First-principles data

tetragonal Sc<sub>2</sub>Mg<sub>2</sub>Au<sub>3</sub>Zn [#115] | DFT-r2SCAN | shear modulus G: 38.3 GPa | modulus of elasticity: 102 GPa | Poisson's ratio σ: 0.33 | density: 9.09 g/cm³ | bulk modulus −V(∂P/∂V): 97.2 GPa | universal anisotropy factor A<sub>U</sub>: 1.3
tetragonal Y<sub>2</sub>MgIr<sub>4</sub>Ge<sub>3</sub> [#115] | DFT-r2SCAN | shear modulus G: 46.9 GPa | modulus of elasticity: 128 GPa | Poisson's ratio σ: 0.36 | density: 11 g/cm³ | bulk modulus −V(∂P/∂V): 158 GPa | universal anisotropy factor A<sub>U</sub>: 0.28
Pt2AgAu [R3m] | DFT-r2SCAN | shear modulus G: 52.2 GPa | modulus of elasticity: 144 GPa | Poisson's ratio σ: 0.38 | density: 17.8 g/cm³ | bulk modulus −V(∂P/∂V): 192 GPa | universal anisotropy factor A<sub>U</sub>: 1.3
MoPt2-type VPt<sub>2</sub> | DFT-r2SCAN | shear modulus G: 119 GPa | modulus of elasticity: 306 GPa | Poisson's ratio σ: 0.29 | density: 16.8 g/cm³ | bulk modulus −V(∂P/∂V): 240 GPa | universal anisotropy factor A<sub>U</sub>: 0.84
trigonal TaNb<sub>3</sub>Cr<sub>8</sub> [#156] | DFT-r2SCAN | shear modulus G: 74.1 GPa | modulus of elasticity: 202 GPa | Poisson's ratio σ: 0.36 | density: 8.80 g/cm³ | bulk modulus −V(∂P/∂V): 247 GPa | universal anisotropy factor A<sub>U</sub>: 0.18
rhombohedral Zr<sub>8</sub>C<sub>5</sub>N<sub>3</sub> [#166] | DFT-r2SCAN | shear modulus G: 182 GPa | modulus of elasticity: 436 GPa | Poisson's ratio σ: 0.20 | density: 6.80 g/cm³ | bulk modulus −V(∂P/∂V): 244 GPa | universal anisotropy factor A<sub>U</sub>: 0.01
Rb2SrCr2O8 [R-3m] | DFT-r2SCAN | shear modulus G: 17.4 GPa | modulus of elasticity: 45.9 GPa | Poisson's ratio σ: 0.32 | density: 3.93 g/cm³ | bulk modulus −V(∂P/∂V): 42.5 GPa | universal anisotropy factor A<sub>U</sub>: 0.43
V2MoRu5 [Fmm2] | DFT-r2SCAN | shear modulus G: 85.8 GPa | modulus of elasticity: 233 GPa | Poisson's ratio σ: 0.36 | density: 10.6 g/cm³ | bulk modulus −V(∂P/∂V): 277 GPa | universal anisotropy factor A<sub>U</sub>: 1.6
Y2CoAl3 [P63/mmc] | DFT-r2SCAN | shear modulus G: 60.2 GPa | modulus of elasticity: 147 GPa | Poisson's ratio σ: 0.22 | density: 4.66 g/cm³ | bulk modulus −V(∂P/∂V): 86.9 GPa | universal anisotropy factor A<sub>U</sub>: 0.02
tetragonal Dy<sub>2</sub>Au<sub>2</sub>Sn [#136] | DFT-r2SCAN | shear modulus G: 37.8 GPa | modulus of elasticity: 99.2 GPa | Poisson's ratio σ: 0.31 | density: 12 g/cm³ | bulk modulus −V(∂P/∂V): 86.4 GPa | universal anisotropy factor A<sub>U</sub>: 0.39
monoclinic NiAuBi<sub>3</sub> [#11] | r2SCAN+rVV10 | shear modulus G: 18.2 GPa | modulus of elasticity: 49.5 GPa | Poisson's ratio σ: 0.36 | density: 12 g/cm³ | bulk modulus −V(∂P/∂V): 58.0 GPa | universal anisotropy factor A<sub>U</sub>: 0.46
orthorhombic SmOs<sub>2</sub>B<sub>2</sub> [#70] | DFT-r2SCAN | shear modulus G: 65.1 GPa | modulus of elasticity: 177 GPa | Poisson's ratio σ: 0.36 | density: 12.4 g/cm³ | bulk modulus −V(∂P/∂V): 208 GPa | universal anisotropy factor A<sub>U</sub>: 0.91
monoclinic Ca<sub>2</sub>ScVO<sub>6</sub> [#14] | DFT-r2SCAN | shear modulus G: 97.6 GPa | modulus of elasticity: 247 GPa | Poisson's ratio σ: 0.26 | density: 3.97 g/cm³ | bulk modulus −V(∂P/∂V): 175 GPa | universal anisotropy factor A<sub>U</sub>: 0.09
C36 Laves phase MgNi<sub>2</sub> | DFT-r2SCAN | shear modulus G: 68.1 GPa | modulus of elasticity: 175 GPa | Poisson's ratio σ: 0.29 | density: 6.14 g/cm³ | bulk modulus −V(∂P/∂V): 138 GPa | universal anisotropy factor A<sub>U</sub>: 0.11
rhombohedral HgIn [#166] | DFT-r2SCAN | shear modulus G: 6.9 GPa | modulus of elasticity: 19.5 GPa | Poisson's ratio σ: 0.41 | density: 10.2 g/cm³ | bulk modulus −V(∂P/∂V): 32.1 GPa | universal anisotropy factor A<sub>U</sub>: 7.6
Hf3FeRu2 [P4/mmm] | DFT-r2SCAN | shear modulus G: 101 GPa | modulus of elasticity: 257 GPa | Poisson's ratio σ: 0.28 | density: 13.4 g/cm³ | bulk modulus −V(∂P/∂V): 192 GPa | universal anisotropy factor A<sub>U</sub>: 0.40
BaAgW2O8 [P-1] | DFT-r2SCAN | shear modulus G: 30.2 GPa | modulus of elasticity: 78.4 GPa | Poisson's ratio σ: 0.30 | density: 6.71 g/cm³ | bulk modulus −V(∂P/∂V): 52.4 GPa | universal anisotropy factor A<sub>U</sub>: 3.2
tetragonal FeRu<sub>2</sub>O<sub>6</sub> [#136] | r2SCAN+U | shear modulus G: 99.1 GPa | modulus of elasticity: 260 GPa | Poisson's ratio σ: 0.31 | density: 6.21 g/cm³ | bulk modulus −V(∂P/∂V): 229 GPa | universal anisotropy factor A<sub>U</sub>: 2.0
Ca2SbAs2 [P4/mbm] | r2SCAN+rVV10 | shear modulus G: 22.6 GPa | modulus of elasticity: 59.8 GPa | Poisson's ratio σ: 0.32 | density: 4.76 g/cm³ | bulk modulus −V(∂P/∂V): 56.0 GPa | universal anisotropy factor A<sub>U</sub>: 2.3
Y2Ni3RuGa4 [P-4m2] | DFT-r2SCAN | shear modulus G: 40.7 GPa | modulus of elasticity: 110 GPa | Poisson's ratio σ: 0.35 | density: 7.43 g/cm³ | bulk modulus −V(∂P/∂V): 126 GPa | universal anisotropy factor A<sub>U</sub>: 0.29
stillwellite-type barium borophosphate | DFT-r2SCAN | shear modulus G: 46.7 GPa | modulus of elasticity: 119 GPa | Poisson's ratio σ: 0.28 | density: 4.18 g/cm³ | bulk modulus −V(∂P/∂V): 87.9 GPa | universal anisotropy factor A<sub>U</sub>: 0.64
DyRu2Si2 [I4/mmm] | DFT-r2SCAN | shear modulus G: 87.3 GPa | modulus of elasticity: 222 GPa | Poisson's ratio σ: 0.27 | density: 8.49 g/cm³ | bulk modulus −V(∂P/∂V): 162 GPa | universal anisotropy factor A<sub>U</sub>: 0.22
tetragonal YPd<sub>8</sub> [#139] | DFT-r2SCAN | shear modulus G: 47.7 GPa | modulus of elasticity: 130 GPa | Poisson's ratio σ: 0.36 | density: 10.9 g/cm³ | bulk modulus −V(∂P/∂V): 159 GPa | universal anisotropy factor A<sub>U</sub>: 1.6
orthorhombic Y<sub>3</sub>CTe [#63] | DFT-r2SCAN | shear modulus G: 50.5 GPa | modulus of elasticity: 123 GPa | Poisson's ratio σ: 0.22 | density: 5.74 g/cm³ | bulk modulus −V(∂P/∂V): 71.4 GPa | universal anisotropy factor A<sub>U</sub>: 0.66